{"compound": "Cs₄SmTb₃Se₈", "space_group": "R-3m, no. 166", "method": "r2SCAN+rVV10", "remark": "4f levels left out", "calculated E_gap [eV]": 2.07}
{"compound": "CsUOsO6", "space_group": "Imma", "method": "DFT-HSE06", "calculated E_gap [eV]": 1.66}
{"compound": "Y2Ni3Si", "space_group": "R-3m", "method": "DFT-r2SCAN", "calculated E_gap [eV]": 0.00}
{"compound": "Cs₄KReO₆", "space_group": "C2/m, no. 12", "method": "DFT-HSE06", "calculated E_gap [eV]": 3.55}
{"compound": "LiTlHfCl₆", "space_group": "P-31c, no. 163", "method": "DFT-HSE06", "calculated E_gap [eV]": 4.32}
{"compound": "RbPtPb", "space_group": "C2/m, no. 12", "method": "DFT-r2SCAN", "calculated E_gap [eV]": 0.00}
{"compound": "SrBiCoRuO₆", "space_group": "Pc, no. 7", "method": "DFT-HSE06", "calculated E_gap [eV]": 1.96}
{"compound": "YAgMnCl₆", "space_group": "P-31c, no. 163", "method": "r2SCAN+U+rVV10", "calculated E_gap [eV]": 3.58}
{"compound": "Cs₂Bi₂SnS₆", "space_group": "C2/m, no. 12", "method": "r2SCAN+rVV10", "calculated E_gap [eV]": 1.56}
{"compound": "K₈PuO₆", "space_group": "R-3, no. 148", "method": "r2SCAN+rVV10", "calculated E_gap [eV]": 0.00}
{"compound": "YbTcIrSi₂", "space_group": "I-4m2, no. 119", "method": "DFT-HSE06", "calculated E_gap [eV]": 0.00}
{"compound": "CaCu₂F₆", "space_group": "I4/mmm, no. 139", "method": "DFT-HSE06", "calculated E_gap [eV]": 4.05}
{"compound": "ordered Ba₀.₅Sr₀.₅Si₂O₂N₂", "space_group": "P1, no. 1", "method": "DFT-HSE06", "calculated E_gap [eV]": 5.78}
{"compound": "RbCuZnSe₂", "space_group": "Cmme, no. 67", "method": "DFT-HSE06", "calculated E_gap [eV]": 2.95}
{"compound": "MnInIBr2", "space_group": "P21/m", "method": "r2SCAN+U+rVV10", "calculated E_gap [eV]": 1.87}
{"compound": "Fe(CO3)2", "space_group": "P-3", "method": "DFT-HSE06", "calculated E_gap [eV]": 0.00}